La2NiPtCu4 in Pc, superlattice with a 2 + 2 repeat
functional: PET-OMat-S (machine-learned potential)
heat of formation: -0.36 eV per atom

Y2AlSn2 in Immm
functional: DFT-HSE06
remark: doubtful: it includes the strain energy of another functional's geometry
heat of formation: -0.68 eV per atom

KNaCu2Te2 in P-3m1
functional: DFT-HSE06
computed band gap: 1.61 eV

Cu2PdAuSn2 in I4mm, superlattice with a 1 + 1 repeat
functional: DFT-r2SCAN
heat of formation: -0.15 eV per atom

PdPtSe4 in P2_1/c, superlattice with a 1 + 1 repeat
functional: PBEsol+DMFT
largest long-lived d-shell local moment in the paramagnetic state: 0.062 μB
maximum short-time (τ = 0) d-shell moment: 0.872 μB
QP mass enhancement: 1.029

Ni6SnSb in P-3m1, superlattice with a 2 + 2 repeat
functional: PET-OMat-S (machine-learned potential)
heat of formation: -0.16 eV per atom

Sr4SeSTe2 in Pmm2
functional: PET-OMat-S (machine-learned potential)
atomic volume: 33.8 Å³/atom

Zn2Si in Fm-3m
functional: DFT-PBEsol
heat of formation: 0.11 eV per atom